{"formula": "ordered CaPd2Sn0.5Si1.5", "sg": "P-4m2", "case": "Ge_Si (5-fold site), 1 out of 12", "xc": "LDA", "density of states within about 0.4 eV of the Fermi level [states/eV per atom]": 0.475}
{"formula": "Ta3Sn", "sg": "Pm-3n", "case": "Au substituting for Sn, 1 in 8", "xc": "r²SCAN", "density of states within about 0.4 eV of the Fermi level [states/eV per atom]": 0.940}
{"formula": "Sc4Te4Se", "sg": "C2/m", "case": "Br_Te (5-fold site), 1 out of 12", "xc": "HSE", "density of states within about 0.4 eV of the Fermi level [states/eV per atom]": 0.354}
{"formula": "MoSi3C4", "sg": "Pmm2", "case": "Va_Mo^×, 32-atom simulation cell", "xc": "optB88-vdW", "density of states within about 0.4 eV of the Fermi level [states/eV per atom]": 0.286}
{"formula": "NbPd14Al", "sg": "P4/mmm", "case": "neutral O interstitial, 32-atom cell", "xc": "MS0", "density of states within about 0.4 eV of the Fermi level [states/eV per atom]": 0.919}
{"formula": "Hf3ZrTaS10", "sg": "P3m1", "case": "neutral S vacancy (site 5 of 10), 45-atom cell", "xc": "TPSS", "density of states within about 0.4 eV of the Fermi level [states/eV per atom]": 0.344}
{"formula": "In3Pd2", "sg": "P-3m1", "case": "Ti_In (11-fold site), Ti doping level: 5.56%", "xc": "r²SCAN", "density of states within about 0.4 eV of the Fermi level [states/eV per atom]": 0.323}
{"formula": "Ba8Sb5Te", "sg": "I-4", "case": "Va_Ba^× (site 2 of 2), 28-atom simulation cell", "xc": "r²SCAN", "density of states within about 0.4 eV of the Fermi level [states/eV per atom]": 0.827}
{"formula": "SnIn3Zn4Ba2", "sg": "P-4m2", "case": "Li_Zn (site 2 of 3), 1 out of 16", "xc": "WC", "density of states within about 0.4 eV of the Fermi level [states/eV per atom]": 0.430}
{"formula": "TiV2Ir", "sg": "F-43m", "case": "neutral Ti-on-V antisite (next to 4 Ir and 4 V), 32-atom cell", "xc": "vdW-DF2", "density of states within about 0.4 eV of the Fermi level [states/eV per atom]": 0.913}
{"formula": "Al3MnSc3Si2", "sg": "P31m", "xc": "GGA-PBEsol", "remark": "not the ground state", "density of states within about 0.4 eV of the Fermi level [states/eV per atom]": 0.528, "spin polarisation near the Fermi level [%]": -45.55, "largest spin moment on one atom [μB]": 1.631}
{"formula": "Ru2Ca2O7", "sg": "I41/amd", "case": "Pb_Ru, 1 out of 8", "xc": "r²SCAN", "density of states within about 0.4 eV of the Fermi level [states/eV per atom]": 0.661}
{"formula": "Co2PtTe4", "sg": "Fd-3m", "xc": "HSE", "density of states within about 0.4 eV of the Fermi level [states/eV per atom]": 0.305}
{"formula": "Pt3V2Se5Te5", "sg": "P1", "xc": "HSE06+D3(BJ)", "density of states within about 0.4 eV of the Fermi level [states/eV per atom]": 0.230, "spin polarisation near the Fermi level [%]": 39.04, "largest spin moment on one atom [μB]": 1.515}
{"formula": "ZrTaS2Te2", "sg": "P3m1", "xc": "rVV10", "density of states within about 0.4 eV of the Fermi level [states/eV per atom]": 0.508}
{"formula": "Nb5TaAs2P4", "sg": "Cm", "xc": "GGA-PBEsol", "density of states within about 0.4 eV of the Fermi level [states/eV per atom]": 0.245}
{"formula": "GaPdSc", "sg": "P-6m2", "xc": "HSE", "density of states within about 0.4 eV of the Fermi level [states/eV per atom]": 0.442}
{"formula": "AlWTi2", "sg": "P4/mmm", "case": "Va_Al^×, 32-atom simulation cell", "xc": "r²SCAN", "density of states within about 0.4 eV of the Fermi level [states/eV per atom]": 0.711}
{"formula": "PdNi3N", "sg": "C2/m", "case": "neutral N vacancy, 30-atom cell", "xc": "GGA-PBEsol", "density of states within about 0.4 eV of the Fermi level [states/eV per atom]": 1.314}
{"formula": "Ca3ZnO", "sg": "R-3m", "case": "N substituting for O, 1 in 7", "xc": "GGA-PBEsol", "density of states within about 0.4 eV of the Fermi level [states/eV per atom]": 0.621}
{"formula": "NiZr2AsP", "sg": "P63/mmc", "case": "Ni_Zr^×, 30-atom simulation cell", "xc": "GGA-PBEsol", "density of states within about 0.4 eV of the Fermi level [states/eV per atom]": 0.389}
{"formula": "MoZrPdSe6", "sg": "Cm", "xc": "rMGGAC", "density of states within about 0.4 eV of the Fermi level [states/eV per atom]": 0.237}
{"formula": "Sn3TaS7Se", "sg": "P3m1", "xc": "vdW-DF3-opt2", "density of states within about 0.4 eV of the Fermi level [states/eV per atom]": 0.209}
{"formula": "Pd3B", "sg": "Pnma", "case": "Au_Pd (14-fold site), 1 out of 24", "xc": "LDA", "density of states within about 0.4 eV of the Fermi level [states/eV per atom]": 0.390}